Formula & System & Functional & Remark & Stable charge with the Fermi level at the VBM of amorphous InGa3Zn2O8 [e] & Stable charge with the Fermi level at the CBM of amorphous InGa3Zn2O8 [e] \\
\hline
an O vacancy with added NH near the interface of amorphous HfO2 on amorphous InGa3Zn2O8 & 0.2 Å into the amorphous HfO2 from interface 1 & TASK & one site in one model; shallow levels aren't counted; the passivant doesn't stay bonded at the defect; includes a wider rearrangement of the stack & 4 & 0.00 \\
V_O near the a-Al$_2$O$_3$/a-InGa$_3$Zn$_2$O$_8$ interface & 6.5 Å deep in the a-InGa$_3$Zn$_2$O$_8$ layer measured from interface 2, bonded to 1 Ga, 2 In and 1 Zn & HSE06 & one site in one model; shallow levels aren't counted; a nearby site is lower; a lower state of another sort isn't counted; a lower structure may be missing & 2 & 0.00 \\